DFT results

| Compound | Symmetry | Functional | Result |
|---|---|---|---|
| Y2Ni2Ga | Immm | PBEsol | volume 18 Å³ per atom |
| Ta2Ru | P-3m1 | r²SCAN | energy of formation -0.3 eV per atom |